When Ta impurity in ScAl (Pm-3m, no. 221) (chemical potentials bounded by the elemental phases or spontaneous vacancy formation, competing compounds not considered) is calculated with optB86b-vdW on r2SCAN geometries (remark: the same calculation in r2SCAN missed its lab check; this route is in doubt), the Q (V_Al mechanism, equilibrium, Sc-rich, from the most stable site) is 3.31 eV and the Q (V_Al mechanism, equilibrium, Al-rich, from the most stable site) is 4.41 eV. We ran B3LYP-D4/C-PCM on the second transition state in the aqueous oxidation of the Si-Si bond of Si(OH)3-SiH2CH3 (a cluster model of carbon-doped silicon) by HO2⁻ (3 further explicit waters, etchant at 1 mol/L, multistep oxidation; at this point: Si-O forms, Si-Si breaks, O-O breaks and H transfer) and found that its Si–Si distance to the leaving group is 2.455 Å and its imaginary frequency magnitude is 430 cm-1. When o-Hf0.5Zr0.5O2 (Pca2₁, polar) with 3.12% of O sites vacant and uncompensated (polar-phase (111) in-plane lattice, ε∥ = +2%, this phase in its lowest-energy epitaxial orientation, single quasirandom Hf16Zr16O62 supercell) is calculated with HSE06 on r2SCAN+rVV10 geometries (remark: not checked against measurements), the E_HOMO − E_HOMO(polar Pca2_1 film), anion-aligned is 0.00 eV and the CBO with respect to the polar Pca21 film, aligned at the anions is 0.00 eV. We ran LDA on BaZrO3 (perovskite, 8 f.u.) with 1 La-for-Ba and 1 Li-for-Ba substitutions (most stable configuration found, stress-free, Pm symmetry, pseudocubic setting (a ≤ b ≤ c)) (remark: not checked against measurements; the cell is polar, so this may be a frozen ferroelectric's response; includes local shifts around the defects) and found that its ionic polarization P_ion (nominal charges) is 8.6 μC cm⁻².